formula	case	theory	remark	mean length of the bonds involved in the stretch [angstrom]
α-cristobalite SiO₂(101) slab bearing 4.9 single silanols (≡Si-OH) per square nanometer of surface	band of the Hf-N stretch of N bonded to two C and Hf (mixed with the torsion of CH3 bonded to C; one mode per cell) at the reacting site after the step O-H* + Hf(NEt2)4 → O-Hf(NEt2)3* + HNEt2, 1.6 nm² supercell	rev-vdW-DF2	the product may have lower forms	2.136